Calculated properties

The (311) facet of damiaoite (PtIn2) (t_film = 5.8 Å) was studied in HSE12, where its E_vac − EF equals 4.33 eV.

Within r2SCAN+SOC, a freestanding sheet of Sn3CuO4 (space group Amm2, No. 38) (2-layer-thick film) (remark: doubtful) is found to have an E_vac − EF of 4.72 eV.

BaYPt2(110) surface (space group P4/mmm, No. 123) (t_film = 10.1 Å) was studied in DFT (r2SCAN), where its E_vac − EF equals 2.47 eV.

WFe5Al4(101) surface (space group P4/mmm, No. 123) (t_film = 5.6 Å) was studied in DFT-PBEsol, where its E_vac − EF equals 4.17 eV.